NaUCl4 in C2/m, #12 by r²SCAN+rVV10 → U–Cl nearest-neighbor distance 2.71 Å, Na–Cl nearest-neighbor distance 2.81 Å
Ca2Ge in Pnma by r2SCAN → Ca–Ge nearest-neighbor distance 2.99 Å